DFT-r2SCAN predicts that a Pd(Al) center in ordered In0.125Al0.875N (space group Cm) (atomically ordered alloy, substitution at the 2a Wyckoff site, 4 neighbouring N atoms, average site–N distance 1.91 Å) has a Bader charge on Pd for defect charge state q = +2 of 0.96 e, a Bader charge on Pd for defect charge state q = +1 of 0.85 e, a Bader charge on Pd for defect charge state q = 0 of 0.73 e, a Bader charge on Pd for defect charge state q = -1 of 0.52 e, a Bader charge on Pd for defect charge state q = -2 of 0.20 e and a Bader charge on Pd for defect charge state q = -3 of -0.32 e.